Within PBEsol, a slab cut parallel to the (10-10) plane of RuB (about 12 Å thick) is found to have a N(E) within ~0.2 eV of E_F of 0.411 states/eV per atom.
Within r2SCAN+SOC, a (100) slab of perovskite SrIrO3 (space group #62) (8.4 Å film) (remark: doubtful: the cells may differ in a second way, such as a distortion that only some of them made, so their differences needn't come from the stated change) is found to have a N(E) within ~0.2 eV of E_F of 0.500 states/eV per atom.
Within HSEsol, LaRhGe (space group #194) is found to have a N(E) within ~0.2 eV of E_F of 0.751 states/eV per atom.
Within r2SCAN+rVV10, Fe7Ir (space group #139) is found to have a N(E) within ~0.2 eV of E_F of 0.581 states/eV per atom, a spin polarisation in the vicinity of the Fermi level of -58.62 % and a maximum spin magnetic moment on a single atom of 2.942 μ_B.